First-principles data

[PBEsol] Zn2SeTe (space group #166): incompressibility = 72 GPa
[PBEsol] SrCaPt2Al (space group #44): incompressibility = 79 GPa
[SevenNet-0 (machine-learned potential)] LaPd2Pt2Ag (space group #44): incompressibility = 138 GPa
[rigid-ion Morse (force field)] tristrontium aluminate (space group #139): incompressibility = 120 GPa
[PET-OMat-S (machine-learned potential)] CrFe2ScN (space group #123): incompressibility = 114 GPa
[HSE06] HfGa2Al (space group #139): incompressibility = 109 GPa
[SevenNet-l3i5+D3(BJ) (machine-learned potential)] MgY2SiO6 (space group R-3): incompressibility = 170 GPa
[rVV10] Al2ZrN2 (space group #166): incompressibility = 158 GPa